At the r²SCAN level, trigonal MoNbS3Se in P3m1, trigonal (at 4.5 GPa) shows a D(E) averaged from about 0.2 eV below to about 0.2 eV above EF of 0.423 states/eV per atom.

According to LDA, LiGaSSe in P3m1 (+1% biaxial strain in the (0001) plane) has a D(E) averaged from about 0.2 eV below to about 0.2 eV above EF of 0.193 states/eV per atom, a strain energy per atom of 0.944 meV per atom and a direction-averaged in-plane stress σip (positive for tension) of 0.755 GPa.

At the WC level, rhombohedral CoNiSi4 in R-3m, rhombohedral shows a D(E) averaged from about 0.2 eV below to about 0.2 eV above EF of 0.183 states/eV per atom.

At the GGA-PBEsol level, FeCo2Ga in Cmmm (remark: doubtful) shows a D(E) averaged from about 0.2 eV below to about 0.2 eV above EF of 0.356 states/eV per atom and a spin polarization near the Fermi level of 26.50 %.

According to optB88-vdW, monoclinic CNNbTa in Cm, monoclinic (+1.2% [100] uniaxial strain) has a D(E) averaged from about 0.2 eV below to about 0.2 eV above EF of 0.526 states/eV per atom, a Fermi velocity averaged over the Fermi surface of 3.325 10⁵ m/s, a strain energy per atom of 2.045 meV per atom and a uniaxial normal stress (compression negative) of 4.761 GPa.

According to r²SCAN, tetragonal N3TaZr2 in I4/mmm, tetragonal (+3% [100] uniaxial strain) has a D(E) averaged from about 0.2 eV below to about 0.2 eV above EF of 0.365 states/eV per atom and a uniaxial normal stress (compression negative) of 8.660 GPa.

At the WC level, orthorhombic Nb2W in Fmmm, orthorhombic shows a D(E) averaged from about 0.2 eV below to about 0.2 eV above EF of 0.868 states/eV per atom and a Fermi velocity averaged over the Fermi surface of 5.858 10⁵ m/s.

According to r²SCAN, cubic TiSi (titanium monosilicide) in Pm-3m, cubic (at 1.5 GPa) has a D(E) averaged from about 0.2 eV below to about 0.2 eV above EF of 1.395 states/eV per atom and a Fermi velocity averaged over the Fermi surface of 2.644 10⁵ m/s.

According to LDA, PtNi3Sn4 in R3m has a D(E) averaged from about 0.2 eV below to about 0.2 eV above EF of 0.353 states/eV per atom.

According to r²SCAN, orthorhombic MoW in Cmmm, orthorhombic (in the unit cell of TaMo) has a D(E) averaged from about 0.2 eV below to about 0.2 eV above EF of 0.475 states/eV per atom and a Fermi velocity averaged over the Fermi surface of 7.899 10⁵ m/s.

At the LAK level, epsilon-Ag3Sn (remark: doubtful: the k-mesh, or the interpolation on it, may be too coarse) shows a D(E) averaged from about 0.2 eV below to about 0.2 eV above EF of 0.234 states/eV per atom.

At the GGA-PBEsol level, cubic InLi2Mg in Fm-3m, cubic shows a D(E) averaged from about 0.2 eV below to about 0.2 eV above EF of 0.302 states/eV per atom, a Fermi velocity averaged over the Fermi surface of 10.01 10⁵ m/s, a Drude plasma energy ħω_p averaged over directions of 6.626 eV and a direction-averaged ρλ of 11.32 10⁻¹⁶ Ω m².

At the revPBE level, L12 Pd3Pt in Pm-3m shows a D(E) averaged from about 0.2 eV below to about 0.2 eV above EF of 2.022 states/eV per atom, a Fermi velocity averaged over the Fermi surface of 2.531 10⁵ m/s, a Voigt–Reuss–Hill shear modulus of 50.31 GPa, a Hill-averaged Young's modulus of 138.0 GPa, an elastic modulus C11 of 216.3 GPa and an elastic modulus C12 of 159.6 GPa.

At the GGA-PBE level, ZrTi2Zn2Sn2 in Fmmm (on the lattice of ZrTi2Cd2Sn2) shows a D(E) averaged from about 0.2 eV below to about 0.2 eV above EF of 0.821 states/eV per atom.

According to GGA-PBE, tetragonal As3Ba2PPd4 in P4mm, tetragonal (under biaxial strain of -1% in the (110) plane) (remark: doubtful) has a D(E) averaged from about 0.2 eV below to about 0.2 eV above EF of 0.404 states/eV per atom and a strain energy per atom of 1.127 meV per atom.

According to r2SCAN+rVV10, Mo2N in P-3m1 has a D(E) averaged from about 0.2 eV below to about 0.2 eV above EF of 0.714 states/eV per atom and a Fermi velocity averaged over the Fermi surface of 4.593 10⁵ m/s.